Computed values

We ran r2SCAN+SOC on a neutral vacant iridium site in rhombohedral IrMg₄Rh₃ in R-3m, No. 166 (32-atom cell, from the pure elements) (remark: doubtful: it includes the strain energy of another functional's geometry) and found that its formation energy is 0.78 eV.
When a neutral silicon antisite on the gold site in monoclinic AuCu₄Si in C2/m, No. 12 (24-atom cell, from the pure elements) is calculated with r2SCAN+SOC (remark: doubtful: it includes the strain energy of another functional's geometry), the formation energy is 0.15 eV.